Calculated properties

With RPBE, we obtain for a lone Ru adatom on two epitaxial Cu monolayers strained to the in-plane lattice of the underlying Ir(111) (remark: not checked against measurements; the adatom is metastable, as it's lower once it enters or rearranges the surface; it's partly embedded in the top layer; the added element's arrangement is assumed) an activation energy for adatom hopping along the easiest direction of 0.084 eV and an activation energy for adatom exchange with a surface atom of 0.252 eV.

With PBE0-D3(BJ)//ωB97X-D3(BJ), we obtain for the gas-phase bond fission of NiClBr yielding NiCl + Br (remark: not checked against measurements) a ΔE$_{diss}$(0 K) of 3.37 eV.

Calculations on the reaction O-H* + O-SiMe2(NMe2)* → (O)2SiMe2* + HNMe2 (later ligand exchange; following O-H* + SiMe2(NMe2)2 → O-SiMe2(NMe2)* + HNMe2; the grafted Si is bonded to one O of the surface) on amorphous InGaZnO$_{4}$ with an areal OH density of 6.9 groups/nm² (1.16 nm² slab cell) with r²SCAN+rVV10 (remark: one patch of a glass that a learned potential made; the saddle covers only part of the step) yield a ZPE correction to E$_{a}$ of 0.04 eV.

Calculations on Al_B at the (111) CTB in boron phosphide [No. 216] (ortho-twin, in the 0 charge state) with r²SCAN (VASP) yield a relaxation volume far from the fault of 15.8 Å³.